With PBEsol, we obtain for a (100) film of MnPd2Ga (about 8 Å thick ({110} on the underlying tetragonal axes), with In for the outermost Ga) a WF of 4.42 eV.

Calculations on Ba1 Cu1 Sr2 (112̄0) (space group R3̄m, #166) (slab thickness = 4.3 Å) with r2SCAN+SOC yield a WF of 2.49 eV.

Calculations on the (110) surface of TaCo8 (space group I4/mmm) (10.6 Å film) with r2SCAN+rVV10 yield a WF of 4.54 eV.

Calculations on a (101̄1) surface slab of Ag3 Ga3 Mg1 (~13 Å thick, indexed on the ordered crystal's axes, outermost Ag replaced by Li) with HSE06 yield a WF of 3.58 eV.

Calculations on the (110) surface of NbMo2 (space group I4/mmm) (11.2 Å film) with HSE06 yield a WF of 4.47 eV.

Calculations on Ag1 Al3 (010) (space group Pmmn, #59) (slab thickness = 8.0 Å) with HSE06 yield a WF of 4.35 eV.

With HISS+SOC, we obtain for Co1 Ge4 Ir2 (110) (space group C2/m, #12) (slab thickness = 9.8 Å) a WF of 4.78 eV.

Calculations on the (110) surface of TiNbCN (space group I41md) (9.2 Å film) with PBEsol yield a WF of 3.54 eV.

Calculations on B1 Ga1 Mn1 (110) (space group Cmmm, #65) (slab thickness = 8.3 Å) with PBEsol yield a WF of 4.62 eV.

Calculations on a (110) surface slab of Ir1 W1 (~8 Å thick ({100} of the parent cubic lattice), outermost Ir replaced by Pt) with LDA yield a WF of 5.05 eV.

With OFR2, we obtain for the (010) surface of Ti5Ge (space group Cmmm) (6.4 Å film) a WF of 4.44 eV.

With HSE06, we obtain for the (10-10) surface of La3Pt2NiSn3 (space group P-62m) (13.1 Å film) a WF of 2.78 eV.

Calculations on the (010) surface of NaO3 (space group Imm2) (16.2 Å film) with HSE06 yield a WF of 5.76 eV.

With vdW-DF3-opt2, we obtain for a (001) film of La5P4As (about 11 Å thick ({110} on the underlying cubic axes)) a WF of 3.56 eV.

Calculations on Rh3 W2 Zn1 (110) (space group P4/mmm, #123) (slab thickness = 5.9 Å) with HSE06 yield a WF of 4.66 eV.

With r²SCAN, we obtain for Ir5 Sc1 Ti4 (101) (space group P4/mmm, #123) (slab thickness = 8.7 Å) a WF of 3.82 eV.

Calculations on Mg1 Pt8 (110) (space group I4/mmm, #139) (slab thickness = 11.7 Å) with HISS yield a WF of 5.62 eV.

Calculations on Co1 La1 Si3 (100) (space group I4mm, #107) (slab thickness = 8.3 Å) with PBEsol yield a WF of 3.96 eV.

With HSE06, we obtain for Pd2 Sc2 Sn1 (100) (space group P4/mbm, #127) (slab thickness = 3.7 Å) a WF of 4.04 eV.

With HSE06, we obtain for Cu4 Mg3 Zr1 (101̄0) (space group R3̄m, #166) (slab thickness = 5.1 Å) (remark: doubtful: the cells may differ in a second way, such as a distortion that only some of them made, so their differences needn't come from the stated change) a WF of 3.52 eV.

Calculations on Ni1 Pd1 Sn2 (112̄0) (space group P3̄m1, #164) (slab thickness = 8.0 Å) with HSE12s yield a WF of 4.48 eV.

With PBEsol, we obtain for a (111) surface slab of Fe1 Ga6 Y2 (~15 Å thick, indexed on the ordered crystal's axes, outermost Ga replaced by Al) a WF of 4.31 eV.

With WC, we obtain for Cu1 Pt1 Sc1 (100) (space group I4mm, #107) (slab thickness = 8.4 Å) a WF of 3.31 eV.

Calculations on the (100) surface of SrMg2SnSi (space group I4mm) (4.6 Å film) with LDA yield a WF of 2.71 eV.

With HSE03, we obtain for Pt1 Ta8 (001) (space group Fmmm, #69) (slab thickness = 13.6 Å) a WF of 4.79 eV.

With LDA, we obtain for Mo3 Ta2 (110) (space group P4/mmm, #123) (slab thickness = 4.5 Å) a WF of 4.50 eV.

Calculations on Hf1 Ir2 Sc2 (112̄0) (space group P3̄m1, #164) (slab thickness = 4.5 Å) with optB88-vdW yield a WF of 3.75 eV.

Calculations on a sheet of HfTaSe2Te2 (space group P2/m) (2 layers) with LDA yield a WF of 4.87 eV.

With r²SCAN, we obtain for Au2 In6 Sn1 (101̄0) (space group P3̄m1, #164) (slab thickness = 16.1 Å) a WF of 4.16 eV.

Calculations on a (100) surface slab of Hf2 Te1 (~8 Å thick) with r²SCAN yield a WF of 4.00 eV.

With PBEsol, we obtain for Ag1 Ga1 Zn2 (110) (space group P4/mmm, #123) (slab thickness = 4.8 Å) a WF of 4.50 eV.

Calculations on a (001) film of In2Se (about 9 Å thick, with Tl for the outermost In) with PBEsol yield a WF of 3.34 eV.